Q: What does r²SCAN give for molybdenum incorporated on the niobium sublattice (site 2 of 2) in C1 N4 Nb3 Ta2 in P-6m2, hexagonal (1 in 12)?
A: The N(E) within ~0.4 eV of E_F is 0.239 states/eV per atom.

Q: What does r²SCAN give for Cr2 W1 in Fd-3m, cubic?
A: The N(E) within ~0.4 eV of E_F is 1.202 states/eV per atom.

Task: estimate the PBEsol result for the Fe6 Nb7(10-11) surface in R-3m, rhombohedral (12.6 Å film).
Answer: N(E) within ~0.2 eV of E_F 1.388 states/eV per atom, degree of spin polarisation around E_F -14.28 % and largest atomic spin magnetic moment 1.626 μB

Task: estimate the HSE06 result for Hf1 Rh2 Si2 Ti1 in Pmn2_1, orthorhombic.
Answer: E_form -1.18 eV/atom

Task: estimate the PET-OMat-S (machine-learned potential) result for strontium incorporated on the zirconium sublattice in Ruddlesden-Popper Ba2ZrO4 (1 in 5).
Answer: substitution energy E_sub 7.65 eV

Q: What does r²SCAN+D3(BJ) give for WRu2Zn in Fm-3m?
A: The N(E) within ~0.4 eV of E_F is 0.164 states/eV per atom.

Task: estimate the r²SCAN result for the Co2 N1(100) surface in Pnnm, orthorhombic (8.4 Å film) (remark: doubtful: the average over energy may be far from the value at the Fermi level itself, and can even change the other way).
Answer: N(E) within ~0.2 eV of E_F 0.881 states/eV per atom

Task: estimate the HSE06 result for a neutral H interstitial in Cd4HgZnTe6 in Cm (36-atom cell).
Answer: calculated maximum gap around the Fermi energy 1.075 eV and calculated occupied-unoccupied gap 0.000 eV

Task: estimate the r²SCAN result for the Hf2 Se3(010) surface in P2_1/m, monoclinic (11.0 Å film).
Answer: surface formation energy 0.84 J/m2

Q: What does OFR2 give for N1 Sc1 Zr1 in P3m1, trigonal?
A: The N(E) within ~0.4 eV of E_F is 0.740 states/eV per atom.

Task: estimate the SevenNet-0+D3(BJ) (machine-learned potential) result for a neutral germanium vacancy (next to 1 Si and 3 Sn) in Ge3 Si1 Sn4 in Pm, monoclinic (32-atom cell, from the pure elements) (remark: doubtful: a label or description may not fit the structure that was computed).
Answer: formation energy E_f 0.02 eV

Q: What does DD-r²SCANH give for a neutral iridium-on-germanium antisite defect in half-Heusler NbIrGe (48-atom cell) (remark: doubtful)?
A: The calculated occupied-unoccupied gap is 0.166 eV.

Task: estimate the r²SCAN result for Ga substituting for Ti in Ti3Sn in Pm-3m (1 in 24).
Answer: N(E) within ~0.4 eV of E_F 1.271 states/eV per atom

Q: What does OFR2 give for Al2 Mo1 Ti1 in Imm2, orthorhombic?
A: The N(E) within ~0.2 eV of E_F is 0.705 states/eV per atom and the Fermi-surface average of v_F is 2.644 10⁵ m/s.

Q: What does PBEsol give for a neutral thallium vacancy (6-fold site) in Fr2 I5 Tl3 in C2/m, monoclinic (30-atom cell, from the pure elements)?
A: The formation energy E_f is 1.75 eV.

Task: estimate the r²SCAN result for cadmium incorporated on the aluminum sublattice in Al1 B4 Ti3 in Pmmm, orthorhombic (1 in 4).
Answer: N(E) within ~0.4 eV of E_F 0.349 states/eV per atom

Task: estimate the PBEsol result for a neutral ruthenium vacancy (next to 2 Co, 2 Nb, 4 Ru and 6 Ti) in Co1 Nb1 Ru3 Ti3 in Amm2, orthorhombic (32-atom cell).
Answer: N(E) within ~0.4 eV of E_F 0.721 states/eV per atom, degree of spin polarisation around E_F 9.98 %, total spin moment per cell 3.079 μB and largest atomic spin magnetic moment 0.858 μB

Q: What does PBEsol+DMFT give for manganese incorporated on the nickel sublattice in Fe1 Ni2 in P-3m1, trigonal (1 in 18)?
A: The largest paramagnetic-state d-shell local moment at long times is 3.153 μB and the largest equal-time local magnetic moment of any d shell is 3.410 μB.

Task: estimate the PBEsol result for a (11-20) film of BaAlSnH (about 11 Å thick (on the ordered crystal's own axes), with F for the outermost H).
Answer: vertical distance between the top and bottom atoms 11.29 angstrom and separation between a replacement atom and the closest atom in the rest of the thin film 1.751 angstrom

Task: estimate the PET-MAD-S 1.6 (machine-learned potential) result for Au1 Pd1 Zr4 in P4/mmm, tetragonal.
Answer: E_form -0.47 eV/atom

Q: What does LDA give for a neutral indium vacancy (site 6 of 7) in Ga1 In7 Se6 Te2 in P3m1, trigonal (48-atom cell) (remark: doubtful)?
A: The total spin moment per cell is 0.060 μB and the largest atomic spin magnetic moment is 0.006 μB.

Task: estimate the BLYP+D3 result for germanium incorporated on the nitrogen sublattice (next to 1 Al and 3 Ga) in Al1 Ga5 N4 P2 in P3, trigonal (1 in 12) (remark: doubtful).
Answer: total spin moment per cell 0.379 μB and largest atomic spin magnetic moment 0.105 μB

Task: estimate the HSEsol result for the In1 S2 Sc1(11-20) surface in P6_3/mmc, hexagonal (9.2 Å film).
Answer: ionization potential 4.51 eV

Task: estimate the rev-vdW-DF2 result for MoReS4 in Pmmn.
Answer: atomic volume 17.6 Å³ per atom